Relaxed structures from a DFT study of Ga on In's site next to interstitial F in In2O3 (Ia-3); on the In site with 6 O at a mean 2.18 Å

They can include metastable forms, forms that only their symmetry keeps from distorting, and reference structures, such as a clean host or a free molecule. Many lattices were held, and may come from another functional. Learned potentials proposed many of the starting structures, and made any amorphous part.

A supercell with the defect (1 F, 1 Ga, 63 In and 96 O atoms, net moment 1 μB), relaxed in HSE06:
161
Lattice="0 -10.157 -10.157 0 -10.157 10.157 -10.157 0 10.157" pbc="T T T"
In -2.213 -10.136 -7.619
O -1.015 -11.562 -6.449
O -1.405 -8.811 -6.048
In -2.512 -12.383 -5.093
O -1.352 -13.96 -4.152
O -3.646 -8.82 -4.108
O -4.085 -11.591 -3.737
O -1.324 -11.163 -3.672
O -0.962 -6.497 -3.737
In -2.182 -15.205 -2.548
In -2.87 -10.17 -2.544
In -2.19 -5.078 -2.545
In -5.078 -12.686 -2.19
O -3.732 -14.254 -1.413
O -0.957 -13.803 -1.358
O -6.418 -11.121 -1.415
O -1.339 -9.194 -1.425
O -0.966 -3.657 -1.364
O -4.1 -8.74 -1.344
O -1.416 -16.564 -1.002
O -3.659 -11.494 -0.962
O -1.416 -6.427 -0.975
In -5.091 -15.213 0.016
In -2.537 -13.032 0.001
In -7.636 -12.331 -0.001
In -5.086 -10.151 0.013
In -2.538 -7.962 0.001
In -0.005 -5.07 0.002
In -2.552 -2.885 -0.014
O -1.448 -1.309 0.933
O -3.665 -16.561 0.968
O -1.412 -11.5 0.969
O -6.499 -8.819 0.985
O -3.654 -6.42 0.977
O -0.989 -18.866 1.332
O -8.818 -11.026 1.283
O -0.96 -8.722 1.35
O -4.125 -3.656 1.345
O -1.348 -14.261 1.413
O -4.112 -13.803 1.359
O -6.063 -11.584 1.373
O -3.728 -9.186 1.422
O -6.421 -6.048 1.42
O -1.383 -4.102 1.362
In -0.043 -2.467 2.117
In -5.081 -7.622 2.197
In -2.884 -15.231 2.54
In -2.169 -10.146 2.533
In -2.868 -5.066 2.544
In -7.296 -10.222 2.576
In -5.066 -12.678 2.903
In -10.15 -7.625 2.879
In -0.01 -7.593 2.92
In -5.08 -2.533 2.882
F -8.574 -12.321 3.481
O -4.106 -16.652 3.732
O -1.344 -16.203 3.652
O -6.528 -14.261 3.709
O -0.941 -11.572 3.733
O -3.67 -11.115 3.66
O -8.805 -9.201 3.665
O -6.048 -8.725 3.741
O -4.092 -6.496 3.736
O -1.318 -6 3.718
O -6.419 -4.109 3.66
O -3.746 -0.969 3.654
O -3.691 -13.89 4.116
O -1.418 -8.792 4.118
O -8.731 -6.434 4.102
O -3.658 -3.735 4.109
O -6.32 -11.464 4.193
In -2.528 -17.435 5.078
In -5.085 -15.253 5.073
In -2.531 -12.343 5.077
In -10.132 -10.193 5.058
In -5.006 -10.099 5.087
In -7.605 -7.965 5.085
In -2.524 -7.243 5.083
In -10.152 -5.083 5.072
In -5.075 -5.075 5.079
In -7.613 -2.886 5.073
In -5.073 -0.004 5.078
In -7.483 -12.948 5.18
Ga -0.03 -5.176 5.189
O -6.484 -16.587 6.049
O -1.422 -13.893 6.03
O -8.697 -11.499 6.123
O -3.621 -8.782 6.072
O -6.488 -6.411 6.056
O -8.834 -14.33 6.294
O -4.085 -11.568 6.441
O -9.182 -8.743 6.42
O -0.885 -6.437 6.38
O -6.044 -3.653 6.429
O -6.416 -19.345 6.497
O -3.727 -16.211 6.495
O -6.017 -13.833 6.462
O -1.334 -11.121 6.495
O -6.401 -9.162 6.521
O -3.707 -6.039 6.506
O -8.809 -4.114 6.493
In -10.134 -12.724 7.243
In -5.068 -17.783 7.278
In -5.071 -7.599 7.291
In -7.283 -15.245 7.588
In -2.87 -10.155 7.626
In -7.95 -10.134 7.642
In -7.272 -5.069 7.624
In -10.133 -17.748 7.942
In -5.064 -12.683 7.984
In -10.155 -7.619 7.959
O -8.812 -16.166 8.718
O -3.735 -14.266 8.734
O -6.415 -11.119 8.743
O -1.341 -9.148 8.71
O -6.052 -16.656 8.808
O -9.185 -11.591 8.821
O -4.103 -8.726 8.821
O -6.048 -6.483 8.828
O -8.811 -6.04 8.753
O -9.193 -1.412 8.772
O -8.725 -18.933 9.149
O -6.512 -13.891 9.174
O -3.657 -11.488 9.195
O -8.737 -8.802 9.196
O -6.512 -3.721 9.197
In -0.01 -10.113 10.109
In -7.606 -17.434 10.159
In -10.155 -15.229 10.156
In -5.082 -15.236 10.157
In -7.617 -12.35 10.159
In -10.153 -10.159 10.157
In -5.079 -10.145 10.164
In -2.543 -7.935 10.15
In -7.621 -7.259 10.17
O -8.735 -13.891 11.131
O -6.504 -8.8 11.129
O -8.754 -3.713 11.175
O -9.185 -16.658 11.488
O -6.051 -11.567 11.5
O -9.193 -6.494 11.529
O -8.809 -11.122 11.582
O -3.744 -9.165 11.58
O -6.437 -6.032 11.605
In -10.147 -12.694 12.351
In -5.086 -7.608 12.354
In -7.959 -15.24 12.694
In -7.273 -10.148 12.701
In -8.012 -5.101 12.733
O -9.854 -4.116 13.747
O -8.81 -9.162 13.809
O -9.182 -13.824 13.887
O -6.053 -8.724 13.898
O -6.501 -11.497 14.263
O -8.814 -6.393 14.386
In -10.148 -10.154 15.231
In -7.627 -7.953 15.243
O -8.726 -11.502 16.185
O -9.188 -8.742 16.575
In -10.154 -12.697 17.409
In -7.957 -10.16 17.764
